Calculated properties

GGA-PBEsol run on silver aluminium telluride (AgAlTe2) [R-3m] (remark: doubtful: the gap is so narrow that the bands may be inverted) finished: conduction-band effective mass = 0.29 mₑ
LDA (VWN) run on ZnIn2SnO6 [R3] finished: conduction-band effective mass = 0.17 mₑ
GGA-PBEsol run on BeZn4Se5 [I-4] finished: conduction-band effective mass = 0.12 mₑ
r²SCAN run on Cs2SnHgCl6 [R-3] (remark: doubtful) finished: conduction-band effective mass = 0.24 mₑ
LDA run on Sn2Ge3Se2TeS2 [Cm] (remark: doubtful: the gap is so narrow that the bands may be inverted) finished: conduction-band effective mass = 0.16 mₑ
HSE run on Na2Mg2SbBi [P4mm] finished: conduction-band effective mass = 0.10 mₑ
GGA-PBEsol run on In3Al4P7 [R3m] finished: conduction-band effective mass = 0.36 mₑ
GGA-PBEsol run on RbK3SeSO6 [P3m1] finished: conduction-band effective mass = 1.95 mₑ
r²SCAN run on Cd5SSe3Te [R3m] finished: conduction-band effective mass = 0.09 mₑ
GFN1-xTB (tight binding) run on TiSi3C4 [P3m1] finished: conduction-band effective mass = 1.76 mₑ
LAK run on GaAl3As2PSb [Pm] finished: conduction-band effective mass = 0.12 mₑ
WC run on CsNaTe [P-6m2] finished: conduction-band effective mass = 0.23 mₑ
mBJ run on LiNbIrTl [F-43m] finished: conduction-band effective mass = 0.34 mₑ
LDA run on Na2HgBr3Cl [Cm] finished: conduction-band effective mass = 0.28 mₑ
PBEsol+SOC run on KAgSnCl6 [P312] finished: conduction-band effective mass = 0.86 mₑ
LDA run on MgAg2SnS4 [I-4] finished: conduction-band effective mass = 0.13 mₑ